Simulation summary

| Compound | Space group | Method | Absorption cross section per particle volume (C_abs/V) for a small sphere immersed in water, 400 to 700 nm [μm²/μm³] | Absorption cross section per particle volume (C_abs/V) for a small sphere immersed in water, 700 to 1350 nm [μm²/μm³] |
|---|---|---|---|---|
| Sc8RhPd2 | C2/m | r2SCAN meta-GGA | 19 | 5.8 |
| Sc5Rh4Al | P4/mmm, no. 123 | r2SCAN meta-GGA | 20 | 5.9 |
| Ba2ZnAl4Ge3 | P-4m2, no. 115 | r2SCAN meta-GGA | 13 | 4.5 |
| Ca2PdPt3Sb4 | P-4m2 | r2SCAN meta-GGA | 24 | 6.3 |